Formula & Method & Remark & Result \\
\hline
one adsorbed Ni atom on a (111)-oriented Ir substrate compressed by 1.5% along both in-plane directions & DFT-PBEsol & not checked against measurements & hopping barrier along the easiest diffusion direction 0.212 eV \\
single Ti atom adsorbed on monolayer WS$_2$ & DFT-PBEsol & the same calculation in r2SCAN+rVV10 missed its lab check on barriers; a closer site of lower spin may have been missed; the adatom is metastable, as it's lower once it enters or rearranges the surface; it may sink or react before it hops & hopping barrier along the easiest diffusion direction 0.736 eV \\
Ag adatom on clean anatase-TiO$_2$(101), single-adatom limit & rev-vdW-DF2 & the same calculation in r2SCAN+rVV10 missed its lab check on barriers & hopping barrier along the easiest diffusion direction 0.618 eV \\
Cl monomer on Pd(111) & r2SCAN+rVV10 & this method missed its lab check on barriers; the slab's magnetism may be an artefact & hopping barrier along the easiest diffusion direction 0.182 eV \\
isolated zirconium adatom on TiN(111) with NH groups filling all nitrogen sites of the next growth layer & r2SCAN+rVV10 & this method missed its lab check on barriers; the adatom is metastable, as it's lower once it enters or rearranges the surface; it has partly or wholly broken a bond of the surface; an idealized termination & hopping barrier along the easiest diffusion direction 1.344 eV \\
one adsorbed Ta atom on a (110)-oriented Cu substrate compressed by 3% along both in-plane directions & r2SCAN+rVV10 & not checked against measurements; the adatom is metastable, as it's lower once it enters or rearranges the surface; the adatom is partly embedded, or the surface buckles under it & hopping barrier along the easiest diffusion direction 0.384 eV; hopping diffusion barrier E$_{hop}$ along the next-easiest direction after the easiest 2.561 eV; exchange-mechanism migration barrier of the adatom at the surface 0.174 eV \\
single Cr_ad on bare, dimerized Si(100) (buckled, p(2×2)) & HSE06//r2SCAN+rVV10 & the same calculation in r2SCAN+rVV10 missed its lab check on barriers; the adatom is metastable, as it's lower once it enters or rearranges the surface; probably depends on the cell's size & hopping barrier along the easiest diffusion direction 0.425 eV \\
lone Al adatom on an Mo-doped Al(111) surface (1/4 of top-layer sites substituted) & DFT-PBEsol & not checked against measurements; the added element's arrangement is assumed & hopping barrier along the easiest diffusion direction 0.548 eV; exchange-mechanism migration barrier of the adatom at the surface 0.118 eV \\
one adsorbed Ir atom on a (111)-oriented Pt substrate compressed by 1.5% along both in-plane directions & r2SCAN+rVV10 & not checked against measurements & hopping barrier along the easiest diffusion direction 0.249 eV \\
isolated Al adatom on Rh(111) under 3% biaxial tensile strain & r2SCAN+rVV10 & not checked against measurements; the slab's magnetism may be an artefact & hopping barrier along the easiest diffusion direction 0.251 eV \\
individual phosphorus atom on otherwise adsorbate-free W$_2$N(001) with a tetragonal β-Mo$_2$N-type lattice & r2SCAN+rVV10 & this method missed its lab check on barriers; a lower route may have been missed; the slab's magnetism may be an artefact; the surface is metastable, as it has a lower form & hopping barrier along the easiest diffusion direction 2.309 eV; hopping diffusion barrier E$_{hop}$ along the next-easiest direction after the easiest 2.309 eV \\
Pt_1 on clean NiAl(110) & r2SCAN+rVV10 & this method missed its lab check on barriers & hopping barrier along the easiest diffusion direction 0.549 eV \\
single Rh atom adsorbed on monolayer MoSe$_2$ & HSE06//r2SCAN+rVV10 & the same calculation in r2SCAN+rVV10 missed its lab check on barriers & hopping barrier along the easiest diffusion direction 0.662 eV \\
Mg monomer on Ta(110) & r2SCAN+rVV10 & this method missed its lab check on barriers & hopping barrier along the easiest diffusion direction 0.091 eV \\
a single In adatom on monolayer 1T-PtSe2 & r2SCAN+rVV10 & this method missed its lab check on barriers; may depend on the cell and k-mesh & hopping barrier along the easiest diffusion direction 0.163 eV \\
a single Pt adatom on Ag(111) under 3% of biaxial tension & r2SCAN+rVV10 & not checked against measurements & hopping barrier along the easiest diffusion direction 0.061 eV \\
a single Ni adatom on monolayer MoS2 under 3% of biaxial tension & DFT-PBEsol & the same calculation in r2SCAN+rVV10 missed its lab check on barriers & hopping barrier along the easiest diffusion direction 0.822 eV \\
isolated H adatom on clean, distorted cubic TaN(100) & rev-vdW-DF2 & the same calculation in r2SCAN+rVV10 missed its lab check on barriers; a soft, vacancy-free slab, unlike the real crystal & hopping barrier along the easiest diffusion direction 0.669 eV; hopping diffusion barrier E$_{hop}$ along the next-easiest direction after the easiest 0.734 eV \\
Co monomer on Re(0001) & RPBE & the same calculation in r2SCAN+rVV10 missed its lab check on barriers & hopping barrier along the easiest diffusion direction 0.259 eV \\
single Au adatom on bare W-terminated WC(0001) & RPBE & the same calculation in r2SCAN+rVV10 missed its lab check on barriers & hopping barrier along the easiest diffusion direction 0.215 eV \\
a single Os adatom on monolayer MoTe2 & r2SCAN+rVV10 & this method missed its lab check on barriers; the adatom is metastable, as it's lower once it enters or rearranges the surface & hopping barrier along the easiest diffusion direction 1.444 eV \\
one adsorbed Ni atom on a (0001)-oriented Ti substrate compressed by 1.5% along both in-plane directions & RPBE & not checked against measurements & hopping barrier along the easiest diffusion direction 0.158 eV \\